Calculated properties

Compound; System; Theory; Remark; Result
borosilicate glass with four B to 15 Si (modelled as Si30B8O72); one H2 molecule, at one cell's lowest site, centred 3.18 Å from the nearest atom of the undisturbed glass, closest contact H to O 2.86 Å, at rest; r2SCAN+rVV10; the glass is a bond-switching model; "highest harmonic vibrational wavenumber of the guest in the rigid glass 4350 1/cm; 2nd highest harmonic frequency of the guest (host atoms fixed) 230 1/cm; 3rd highest harmonic vibrational wavenumber of the guest in the rigid glass 150 1/cm; 4th largest harmonic wavenumber of the guest species with the host immobilized 140 1/cm; 5th largest harmonic wavenumber of the guest species with the host immobilized 120 1/cm"
phosphosilicate glass with one P to eight Si (modelled as Si32P4O74); one CH4 molecule, at one cell's bottleneck, centred 2.82 Å from the nearest atom of the undisturbed glass, closest contact H to O 2.44 Å, at the transition state; r2SCAN+rVV10; "the glass is a bond-switching model; bonds of the glass change; the gas only turns or shifts at the saddle; counted from a lower form of the glass; one of the path's saddles is unconfirmed, so the barrier may be too low"; "highest harmonic vibrational wavenumber of the guest in the rigid glass 3190 1/cm; 2nd highest harmonic frequency of the guest (host atoms fixed) 3180 1/cm; 3rd highest harmonic vibrational wavenumber of the guest in the rigid glass 3170 1/cm; 4th largest harmonic wavenumber of the guest species with the host immobilized 3050 1/cm; 5th largest harmonic wavenumber of the guest species with the host immobilized 1560 1/cm; 6th largest harmonic wavenumber of the guest species with the host immobilized 1550 1/cm"
amorphous SiO2; one triplet O2 molecule, at one cell's lowest site, centred 3.18 Å from the nearest atom of the undisturbed glass, closest contact O to O 3.11 Å, at rest; r2SCAN+rVV10; "a learned potential made the glass; the search can miss sites where the gas takes an electron or reacts"; "highest harmonic vibrational wavenumber of the guest in the rigid glass 1640 1/cm; 2nd highest harmonic frequency of the guest (host atoms fixed) 100 1/cm; 3rd highest harmonic vibrational wavenumber of the guest in the rigid glass 90 1/cm; 4th largest harmonic wavenumber of the guest species with the host immobilized 60 1/cm; 5th largest harmonic wavenumber of the guest species with the host immobilized 50 1/cm"
BPSG (Si28B6P4O75 model, Si:B:P = 14:3:2); one NO molecule, static, min.-energy site, 1 cell, d(center–nearest atom) = 3.02 Å in pristine glass, min. contact d(N···O) = 2.90 Å; r2SCAN+rVV10; "the glass is a bond-switching model; the search can miss sites where the gas takes an electron or reacts"; "highest harmonic vibrational wavenumber of the guest in the rigid glass 1970 1/cm; 2nd highest harmonic frequency of the guest (host atoms fixed) 160 1/cm; 3rd highest harmonic vibrational wavenumber of the guest in the rigid glass 110 1/cm; 4th largest harmonic wavenumber of the guest species with the host immobilized 110 1/cm; 5th largest harmonic wavenumber of the guest species with the host immobilized 60 1/cm; 6th largest harmonic wavenumber of the guest species with the host immobilized 50 1/cm"